formula; space group; system; theory; remark; result
AuLuO₂; R3̄m; (011̄2) surface plane; r2SCAN; -; valence band maximum below the vacuum level 5.23 eV
InGa3N4; Pmn21; (010) surface; r2SCAN; -; valence band maximum below the vacuum level 5.42 eV
CrNa₄SbO₆; C2; -; r2SCAN+U; -; "D_calc 4.46 g/cm3; ΔE vs. competing phases -4 meV atom⁻¹"
YSi₈O; R3̄m; (0001) surface plane; r2SCAN; -; valence band maximum below the vacuum level 3.19 eV
Pd₂Rh₂Ba₅Ge₄H₅F; I4̄m2; -; PBEsol; -; "D_calc 6.17 g/cm3; N(E_F) 0.34 per eV per atom"
Ru₃TaC; Pm3̄m; -; revTPSS; -; enthalpy of formation -0.09 eV/atom
PbBa₃O; P6₃/mmc; -; r2SCAN; without spin-orbit coupling; theoretical bandgap 0.30 eV
Sc₃As₂Te; P3̄m1; -; PBEsol; -; theoretical bandgap 0.00 eV
Li₄H; R3̄m; spin-orbit: if heavy; r2SCAN; -; "ρ_ph(300 K) along the most conductive axis 10.39 μΩ-cm; resistivity anisotropy ρ_max/ρ_min 2.72; ρ_ph(77 K) from Ziman's formula (r2SCAN, with any SOC correction) 1.41 μΩ-cm; relative increase in electron-phonon resistivity with temperature at 300 K in r²SCAN (spin-orbit correction included, if any) 0.413 % per K; r2SCAN Drude scattering time τ of electrons at 300 K, including any SOC correction 12.3 fs; ħω_p (r2SCAN, incl. any SOC correction) 5.50 eV"
SnSr₃I₂; C2/m; temperature: 900, bands: hse06; Boltzmann transport with scattering in proportion to the density of states (r2SCAN's bands fitted to HSE06's, with spin-orbit coupling); -; thermopower of the undoped material at 900 K with DOS-proportional scattering -401 uV/K
BeP₂N₄; I4̄2d; temperature: 300, grain: 20; r2SCAN; -; c-axis κ_lat at 300 K from first-principles Boltzmann transport (r²SCAN) 153.11 W m-1 K-1
IrRuSb₅Te; C2/m; -; HSE06; -; "theoretical minimum direct energy gap 0.22 eV; theoretical E_g (with SOC) 0.26 eV"